Rb2Bi2Al2O7 (P-3m1); r²SCAN; theoretical bandgap 3.59 eV
Nb2SbO7F (Amm2); PBE; formation enthalpy -2.24 eV per atom
CdZnTe2 (Pmn21), (100) slab, 6.8-Å-thick slab; PET-MAD-S 1.6+D3(BJ) (machine-learned potential); E_surf 0.40 J m⁻²
Ni2MnGa, (100) film, about 8 Å thick ({110} on the underlying tetragonal axes), with Re for the outermost Mn; PBE; magnetic moment 0.60 Bohr magnetons per atom
BiSbTe3 (P2/m), two-dimensional crystal, 3 ML; LDA (remark: doubtful: it includes the strain energy of another functional's geometry); cleavage energy Ecl 0.38 J m⁻²
MoReS4, two-dimensional crystal; PBE; average DOS within approximately ±0.4 eV of the Fermi level 0.416 states/eV per atom
Cs2Pd3Se4 (Fmmm); HSE06@PBE; theoretical bandgap 1.80 eV
SnSi5C6 (P3m1), Al_Si defect (site 1 of 5), 1/15 substitution; PBEsol (remark: doubtful: it includes the strain energy of another functional's geometry); substitution energy 1.17 eV
WRuO4 (Cmmm), (010) surface, 6.8 Å film; PBEsol; E_surf 1.23 J m⁻²
Ga4Se3S (P3m1), Zn_Ga defect (site 1 of 4), 1/16 substitution; PBE+D3(BJ); substitution energy 0.79 eV
CaMnBi2 (P4/nmm), (100) slab, 4.5-Å-thick slab; PBEsol (remark: not the ground state); E_surf 0.56 J m⁻²
MoSSe (P-6m2), Cl_Se defect, 1/8 substitution; PET-OMat-S+D3(BJ) (machine-learned potential); substitution energy -0.10 eV